Simulation summary

With r2SCAN+rVV10, we obtain for a freestanding HfO2 membrane with (110) faces and 3 cation layers, derived from the polar oIII polymorph (Pca2_1) (polar axis c, bare) (remark: not checked against measurements; it may have no barrier to the lower form; only metastable) a mean bond length of O bound to 2 cations (at the surface) of 2.01 Å, a mean Bader charge of O bound to 2 cations (at the surface) of -1.27 e, a mean bond length of O bound to 3 cations (at the surface) of 2.13 Å and a mean Bader charge of O bound to 3 cations (at the surface) of -1.32 e.
With r2SCAN+rVV10, we obtain for a free-standing (101) film of 12 cation layers cut from polar orthorhombic (Pca21) Hf0.5Zr0.5O2 (polar axis c, Hf and Zr in alternate planes, with 3 H2O taken up on each face and 1 × (H⁺ taken off on the positive face and H⁺ added on the negative face) per 37 Å² cell) (remark: not checked against measurements) a mean bond length of O bound to 2 cations (at the polarization's positive face) of 2.01 Å, a mean Bader charge of O bound to 2 cations (at the polarization's positive face) of -1.28 e, a mean bond length of O bound to 3 cations (at the polarization's positive face) of 2.12 Å, a mean Bader charge of O bound to 3 cations (at the polarization's positive face) of -1.32 e, a mean bond length of OH bound to 1 cation (at the polarization's positive face) of 2.11 Å and a mean Bader charge of OH bound to 1 cation (at the polarization's positive face) of -0.70 e.